1. MgO (space group Fm-3m): PBEsol+D3(BJ) incompressibility 168 GPa; vs experiment: bulk modulus 167 GPa (300 K)
2. zinc blende InN: SevenNet-0 (machine-learned potential) incompressibility 116 GPa; vs experiment: InN (wurtzite, P63mc): bulk modulus 144 GPa (X-ray diffraction)
3. MgZnC (space group F-43m), 1 + 1 superlattice: LDA incompressibility 131 GPa
4. Al2SSe2 (space group I41md, No. 109): PET-OMat-S (machine-learned potential) incompressibility 27 GPa
5. YBiO4 (space group C2/c, No. 15): PBEsol incompressibility 136 GPa
6. K2AlInSb2 (space group P21/m), 4 + 4 superlattice: PET-OMAD-S (machine-learned potential) incompressibility 22 GPa
7. Y3Sc3Zn2N2 (space group R-3m, No. 166), superlattice, 1/1 stacking: PBEsol incompressibility 98 GPa
8. Ta4WRu3 (space group P4/mmm, No. 123): HSE06 incompressibility 275 GPa
9. Mn2Pd4SiGe (space group C2/m, No. 12), superlattice, 2/2 stacking: MACE-MPA-0 (machine-learned potential) incompressibility 124 GPa
10. Hf2Cu2SnSiP2 (space group P-4m2, No. 115): PET-MAD-S 1.6 (machine-learned potential) incompressibility 130 GPa
11. CsKV2N4 (space group F-43m, No. 216): SevenNet-0 (machine-learned potential) incompressibility 108 GPa
12. LiSePS (space group Pm, No. 6): PBEsol incompressibility 37 GPa